DFT-PBEsol gives Al1 Ca1 Cu2 [R-3m, No. 166] a bulk modulus of 61 GPa.
vdW-DF-C09 gives Ni3 S4 Sn1 [P-43m, No. 215] a bulk modulus of 71 GPa.
rev-vdW-DF2+U predicts that Ge1 O3 Ti1 [Pm-3m, No. 221] has a bulk modulus of 181 GPa.
SevenNet-0 (machine-learned potential) predicts that As1 C1 Hf2 [P6_3/mmc, No. 194] (with the lattice vectors of Hf2CSb) has a bulk modulus of 93 GPa.
DFT-PBEsol gives ordered Cd0.25Hg0.75Se [R3m, No. 160] a bulk modulus of 52 GPa.
PET-MAD-S 1.6+D3(BJ) (machine-learned potential) predicts that Cs1 F6 In1 Zn1 [P312, No. 149] has a bulk modulus of 36 GPa.
DFT-PBEsol predicts that SrSbO3 [C2/m] has a bulk modulus of 137 GPa.
DFT-HSE06 gives Co1 Pt2 Si4 Ti2 [P-3m1, No. 164] a bulk modulus of 175 GPa.
SevenNet-l3i5 (machine-learned potential) gives Ga1 Mn1 Rh1 Ru1 [R3m, No. 160] a bulk modulus of 226 GPa.
PET-OMat-S (machine-learned potential) gives Nb2CoSb [P21/m] a bulk modulus of 153 GPa.
DFT-PBEsol predicts that B3 Mn2 [Cmcm, No. 63] (magnetic ordering: ferromagnetic) has a bulk modulus of 285 GPa.
PET-OMAD-S (machine-learned potential) gives Pb1 Te2 Zn1 [P4/mmm, No. 123] a bulk modulus of 47 GPa.
PET-OMat-S (machine-learned potential) predicts that Co2 Pd1 Pt1 [P3m1, No. 156] has a bulk modulus of 196 GPa.
DFT-r2SCAN gives YbCd2P2 [P-3m1] a bulk modulus of 65 GPa.
r²SCAN+rVV10 gives S1 Se7 Sn3 Ti1 [Cm, No. 8] a bulk modulus of 31 GPa.
DFT-PBEsol predicts that Br4 Ca1 Rb2 [I4/mmm, No. 139] has a bulk modulus of 17 GPa.
SevenNet-l3i5 (machine-learned potential) predicts that ordered PbSi0.25Ge0.75 [R3m, No. 160] (remark: doubtful: it relaxed to a cell whose proportions differ from the given one's by over 8%) has a bulk modulus of 45 GPa.
MACE-MPA-0 (machine-learned potential) predicts that Au3 V1 [Pm-3m, No. 221] (with the lattice vectors of VPt3) has a bulk modulus of 275 GPa.
DFT-r2SCAN predicts that InAlPAs [P3m1] has a bulk modulus of 71 GPa.
PET-OMat-S (machine-learned potential) predicts that LiIn2GaI4 [P2/m] has a bulk modulus of 15 GPa.
MACE-MPA-0 (machine-learned potential) predicts that Be1 Mg1 Se4 Zn2 [Aem2, No. 39] has a bulk modulus of 59 GPa.
r²SCAN+D3(BJ) gives Mo2 Nb1 Se8 W1 [P3m1, No. 156] a bulk modulus of 51 GPa.
DFT-r2SCAN predicts that Co5 Zr1 [F-43m, No. 216] has a bulk modulus of 177 GPa.
DFT-PBEsol predicts that Mn6 S1 Te5 [R32, No. 155] (remark: not the ground state) has a bulk modulus of 41 GPa.
DFT-PBEsol predicts that Au3 Ta1 [Pmmn, No. 59] has a bulk modulus of 206 GPa.
DFT-r2SCAN gives BeMg3S4 [I-42m] (on the lattice of BeCd3S4) a bulk modulus of 48 GPa.
DFT-r2SCAN predicts that C4 Ta1 Ti3 [Pm-3m, No. 221] has a bulk modulus of 285 GPa.
EAM (force field) gives Al1 Co5 [P4/mmm, No. 123] (remark: doubtful: it relaxed to a cell whose proportions differ from the given one's by over 8%) a bulk modulus of 126 GPa.
MACE-MPA-0 (machine-learned potential) predicts that Ag4 Au4 Ge1 [I4/mmm, No. 139] has a bulk modulus of 95 GPa.
MACE-MPA-0 (machine-learned potential) predicts that Np1 Ru2 Si2 [I4/mmm, No. 139] has a bulk modulus of 140 GPa.
PET-OMat-S (machine-learned potential) gives ordered Hg0.25Cd0.75S [R3m, No. 160] a bulk modulus of 52 GPa.
PET-OMat-S (machine-learned potential) predicts that F6 K2 Zr1 [P-62m, No. 189] has a bulk modulus of 49 GPa.